Simulation summary

compound, system, theory, remark, result
a-In–Ga–Zn–O with cation ratio In:Ga:Zn = 5:1:6, "O atom (bonded to 1 In and 2 Zn at 1.89 to 2.09 Å), pristine, quenched model 3", r2SCAN with semicore states, such values missed their lab check; a learned potential made the glass, ¹⁷O C_Q 4.79 MHz
a-In–Ga–Zn–O with cation ratio In:Ga:Zn = 1:3:6, "O atom (bonded to 1 In, 1 Ga and 2 Zn; 2.89 Å from the defect) at interstitial H (charge +1; as a hydroxyl; nearest metals Zn at 2.5 Å, Zn at 2.5 Å, In at 2.7 Å, Ga at 2.9 Å and Zn at 3.0 Å)", LAK on r2SCAN geometries, such values missed their lab check; a learned potential made the glass; the structure isn't a minimum in HSE06, ¹⁷O C_Q 2.78 MHz
amorphous In-Zn oxide (In:Zn = 5:1), "O atom (bonded to 3 In and 1 Zn; 3.50 Å from the defect) at interstitial H (charge -1; as H on metal; nearest metals In at 1.8 Å, In at 2.6 Å, In at 2.7 Å, In at 3.0 Å and In at 3.1 Å)", r2SCAN, "such values missed their lab check; a learned potential made the glass; usually not the lowest form at this charge; the sign means little, as η is near 1", ¹⁷O C_Q 1.89 MHz; η_Q 0.99
a-In–Ga–Zn–O with cation ratio In:Ga:Zn = 1:3:2, "O atom (bonded to 1 In, 1 Ga and 1 Zn; 3.49 Å from the defect) at interstitial H (charge -1; as a hydroxyl; nearest metals Ga at 2.4 Å, Zn at 2.5 Å, Zn at 2.5 Å, Zn at 2.7 Å and Ga at 2.7 Å)", r2SCAN, "such values missed their lab check; a learned potential made the glass; metals trap two of the electrons, and in HSE06 such forms are almost never as stable as charge +1; includes a lasting rearrangement of the glass", ¹⁷O C_Q 2.87 MHz; η_Q 0.64
a-In–Ga–Zn–O with cation ratio In:Ga:Zn = 1:4:1, "O atom (bonded to 1 In and 2 Ga; 2.34 Å from the defect) at interstitial H (charge -1; as a hydroxyl; nearest metals Ga at 2.4 Å, Ga at 2.5 Å, Ga at 2.9 Å, In at 3.1 Å and Ga at 3.3 Å)", LAK on r2SCAN geometries, "such values missed their lab check; a learned potential made the glass; metals trap two of the electrons, and in HSE06 such forms are almost never as stable as charge +1; the sign means little, as η is near 1", ¹⁷O C_Q 4.60 MHz
amorphous In-Ga-Zn oxide (In:Ga:Zn = 5:1:3), "O atom (bonded to 3 In at 2.12 to 2.18 Å), defect-free, quenched sample 1", HSE06 on r2SCAN geometries, such values missed their lab check; a learned potential made the glass, ¹⁷O C_Q 4.55 MHz
amorphous In-Ga-Zn oxide (In:Ga:Zn = 2:1:1), "O atom (bonded to 3 In and 1 Zn; 3.84 Å from the defect) at interstitial H (charge -1; as a hydroxyl; nearest metals Zn at 2.5 Å, Zn at 2.6 Å, In at 2.6 Å, In at 2.8 Å and Ga at 2.8 Å)", HSE06 on r2SCAN geometries, "such values missed their lab check; a learned potential made the glass; metals trap two of the electrons, and in HSE06 such forms are almost never as stable as charge +1; includes a lasting rearrangement of the glass", ¹⁷O C_Q -1.42 MHz
amorphous In-Ga oxide (In:Ga = 3:1), "O atom (bonded to 4 In; 3.82 Å from the defect) at an O vacancy holding two H (charge +2; as one H on metal and a hydroxyl; the missing O was bonded to 1 In and 2 Ga; nearest metals Ga at 1.7 Å, Ga at 2.2 Å, In at 2.4 Å, In at 3.2 Å and Ga at 3.4 Å)", LAK on r2SCAN geometries, such values missed their lab check; a learned potential made the glass; includes a lasting rearrangement of the glass, ¹⁷O C_Q 1.06 MHz
a-In–Ga–Zn–O with cation ratio In:Ga:Zn = 2:3:1, "O atom (bonded to 1 In, 1 Ga and 2 Zn; 3.41 Å from the defect) at an O vacancy (charge +2; the missing O was bonded to 1 In, 1 Ga and 1 Zn; nearest metals In at 2.8 Å, Zn at 2.9 Å, Ga at 3.1 Å, In at 3.3 Å and Ga at 3.5 Å)", HSE06 on r2SCAN geometries, such values missed their lab check; a learned potential made the glass; includes a lasting rearrangement of the glass, ¹⁷O C_Q 1.67 MHz
a-InGaZnO4 (cooling rate 3 K/ps), "O atom (bonded to 2 In, 1 Ga and 1 Zn at 1.97 to 2.24 Å), pristine, quenched model 8", r2SCAN, "such values missed their lab check; a learned potential made the glass; the sign means little, as η is near 1", ¹⁷O C_Q 1.96 MHz; η_Q 0.95
"indium zinc oxide (amorphous, 1 In per 3 Zn)", "O atom (bonded to 2 In and 1 Zn; to 2 In and 2 Zn without the defect; 2.54 Å from the defect) at an O vacancy holding one H (charge +1; as H on metal; the missing O was bonded to 2 In and 2 Zn; nearest metals Zn at 1.8 Å, Zn at 2.3 Å, In at 2.5 Å, In at 2.6 Å and Zn at 2.8 Å)", LAK on r2SCAN geometries, such values missed their lab check; a learned potential made the glass, ¹⁷O C_Q 4.32 MHz
"indium gallium oxide (amorphous, 1 In per 5 Ga)", "O atom (bonded to 1 In and 2 Ga; 2.53 Å from the defect) at an O vacancy holding one H (charge -1; as H on metal; the missing O was bonded to 1 In and 3 Ga; nearest metals Ga at 1.5 Å, Ga at 2.1 Å, Ga at 2.1 Å, In at 2.3 Å and In at 3.5 Å)", LAK on r2SCAN geometries, "such values missed their lab check; a learned potential made the glass; metals trap two of the electrons, and in HSE06 such forms are almost never as stable as charge +1", ¹⁷O C_Q 4.23 MHz
a-In–Ga–Zn–O with cation ratio In:Ga:Zn = 1:1:2, "O atom (bonded to 1 In and 3 Zn; 3.37 Å from the defect) at interstitial H (charge -1; as H on metal; nearest metals Zn at 1.7 Å, In at 1.9 Å, Ga at 2.9 Å, Zn at 3.4 Å and Zn at 3.5 Å)", HSE06 on r2SCAN geometries, such values missed their lab check; a learned potential made the glass; usually not the lowest form at this charge, ¹⁷O C_Q -3.83 MHz
a-In–Ga–Zn–O with cation ratio In:Ga:Zn = 4:1:1, "O atom (bonded to 2 In and 2 Ga; 3.64 Å from the defect) at an O vacancy (charge +2; the missing O was bonded to 3 In and 1 Zn; nearest metals In at 2.4 Å, In at 2.4 Å, In at 2.5 Å, Zn at 2.5 Å and Zn at 3.2 Å)", r2SCAN, such values missed their lab check; a learned potential made the glass, ¹⁷O C_Q 3.67 MHz; η_Q 0.19
amorphous Ga2O3, "O atom (bonded to 3 Ga; 2.82 Å from the defect) (the higher in coupling of 2 such) at an O vacancy (charge 0; the missing O was bonded to 3 Ga; nearest metals Ga at 1.4 Å, Ga at 1.6 Å, Ga at 2.1 Å, Ga at 3.0 Å and Ga at 3.4 Å)", r2SCAN, such values missed their lab check; a learned potential made the glass, ¹⁷O C_Q 5.85 MHz; η_Q 0.41
a-In–Ga–Zn–O with cation ratio In:Ga:Zn = 3:1:2, "O atom (bonded to 3 In and 1 Zn; 3.89 Å from the defect) at interstitial H (charge -1; as H on metal; nearest metals In at 1.7 Å, Zn at 2.4 Å, Zn at 2.4 Å, Zn at 2.5 Å and In at 2.8 Å)", HSE06 on r2SCAN geometries, such values missed their lab check; a learned potential made the glass; usually not the lowest form at this charge, ¹⁷O C_Q 1.39 MHz
amorphous In-Ga-Zn oxide (In:Ga:Zn = 1:1:4), "O atom (bonded to 2 In and 2 Zn; 3.22 Å from the defect) at an O vacancy holding one H (charge -1; as H on metal; the missing O was bonded to 1 Ga and 2 Zn; nearest metals Zn at 1.6 Å, Zn at 1.7 Å, Zn at 2.1 Å, Zn at 2.2 Å and Zn at 3.3 Å)", r2SCAN, "such values missed their lab check; a learned potential made the glass; it may ionize in a larger cell; metals trap two of the electrons, and in HSE06 such forms are almost never as stable as charge +1; includes a lasting rearrangement of the glass", ¹⁷O C_Q -3.22 MHz; η_Q 0.16
amorphous In-Ga-Zn oxide (In:Ga:Zn = 1:2:1), "O atom (bonded to 1 In and 2 Ga; 3.25 Å from the defect) at an O vacancy holding one H (charge -1; as H on metal; the missing O was bonded to 1 In and 2 Ga; nearest metals In at 1.6 Å, Ga at 1.7 Å, Ga at 2.0 Å, Zn at 3.4 Å and In at 3.8 Å)", LAK on r2SCAN geometries, "such values missed their lab check; a learned potential made the glass; metals trap two of the electrons, and in HSE06 such forms are almost never as stable as charge +1", ¹⁷O C_Q 4.37 MHz
"indium zinc oxide (amorphous, 2 In per 1 Zn)", "O atom (bonded to 2 In and 1 Zn; 2.90 Å from the defect) at interstitial H (charge -1; as H on metal; nearest metals Zn at 1.6 Å, In at 2.1 Å, In at 3.1 Å, In at 3.6 Å and Zn at 3.6 Å)", HSE06 on r2SCAN geometries, such values missed their lab check; a learned potential made the glass; usually not the lowest form at this charge, ¹⁷O C_Q 5.73 MHz
a-In–Ga–Zn–O with cation ratio In:Ga:Zn = 4:2:3, "O atom (bonded to 2 In, 1 Ga and 1 Zn; 3.50 Å from the defect) at an O vacancy holding one H (charge -1; as H on metal; the missing O was bonded to 1 In, 1 Ga and 1 Zn; nearest metals Zn at 1.8 Å, In at 1.8 Å, In at 2.8 Å, In at 2.9 Å and Ga at 3.1 Å)", HSE06 on r2SCAN geometries, "such values missed their lab check; a learned potential made the glass; metals trap two of the electrons, and in HSE06 such forms are almost never as stable as charge +1", ¹⁷O C_Q 3.38 MHz
amorphous In2O3, "O atom (bonded to 4 In at 2.09 to 2.33 Å), pristine, quenched model 1", HSE06 on r2SCAN geometries, such values missed their lab check; a learned potential made the glass, ¹⁷O C_Q 1.29 MHz
"indium zinc oxide (amorphous, 1 In per 5 Zn)", "O atom (bonded to 4 Zn at 1.92 to 2.02 Å) (the lower in coupling of 2 such), pristine, quenched model 2", LAK on r2SCAN geometries, such values missed their lab check; a learned potential made the glass, ¹⁷O C_Q -2.47 MHz
a-In–Ga–Zn–O with cation ratio In:Ga:Zn = 3:2:1, "O atom (bonded to 2 In and 1 Ga; to 2 In, 1 Ga and 1 Zn without the defect; 2.56 Å from the defect) at interstitial H (charge -1; as H on metal; nearest metals Ga at 1.8 Å, In at 2.0 Å, Zn at 2.4 Å, In at 2.5 Å and Ga at 2.8 Å)", r2SCAN, such values missed their lab check; a learned potential made the glass; usually not the lowest form at this charge; includes a lasting rearrangement of the glass, ¹⁷O C_Q 3.26 MHz; η_Q 0.57
"gallium zinc oxide (amorphous, 1 Ga per 1 Zn)", "O atom (bonded to 2 Ga and 1 Zn; 3.28 Å from the defect) at an O vacancy (charge +2; the missing O was bonded to 2 Ga and 1 Zn; nearest metals Zn at 2.7 Å, Ga at 2.7 Å, Ga at 3.1 Å, Zn at 3.7 Å and Ga at 3.8 Å)", r2SCAN, such values missed their lab check; a learned potential made the glass, ¹⁷O C_Q 5.71 MHz; η_Q 0.33
a-In–Ga–Zn–O with cation ratio In:Ga:Zn = 2:1:3, "O atom (bonded to 1 In, 1 Ga and 2 Zn; 2.56 Å from the defect) at interstitial H (charge -1; as H on metal; nearest metals Ga at 1.6 Å, Ga at 2.0 Å, Zn at 2.6 Å, Zn at 3.1 Å and In at 3.3 Å)", LAK on r2SCAN geometries, such values missed their lab check; a learned potential made the glass; usually not the lowest form at this charge, ¹⁷O C_Q -2.99 MHz
a-In–Ga–Zn–O with cation ratio In:Ga:Zn = 10:1:1, "O atom (bonded to 4 In at 2.08 to 2.26 Å), pristine, quenched model 2", r2SCAN, such values missed their lab check; a learned potential made the glass, ¹⁷O C_Q -2.86 MHz; η_Q 0.52
"gallium zinc oxide (amorphous, 5 Ga per 1 Zn)", "O atom (bonded to 2 Ga and 1 Zn; 2.86 Å from the defect) at interstitial H (charge -1; as a hydroxyl; nearest metals Ga at 2.3 Å, Ga at 2.4 Å, Ga at 2.4 Å, Ga at 2.9 Å and Ga at 3.0 Å)", HSE06 on r2SCAN geometries, "such values missed their lab check; a learned potential made the glass; metals trap two of the electrons, and in HSE06 such forms are almost never as stable as charge +1", ¹⁷O C_Q 4.94 MHz